First-principles data

SiO2 on Si0.75Ge0.25(001) pseudomorphic to Si, Si dangling bond (backed by two Si and one Ge, a centre of the Pb family) with added SH near the interface, 0.9 angstroms inside the Si0.75Ge0.25 from interface 1; r2SCAN meta-GGA (remark: one site in one model; its depth differs with its charge; this method missed its lab check); S–H separation at charge state 0: 1.346 Å; harmonic-approximation S-H stretch wavenumber ν̃ at q = 0: 2651 cm⁻¹; fundamental S-H stretch frequency (anharmonic), charge state 0: 2555 cm⁻¹; harmonic S–deuterium stretch wavenumber, q = 0: 1904 cm⁻¹; S-D local vibrational mode (LVM) frequency with anharmonic correction, charge state 0: 1854 cm⁻¹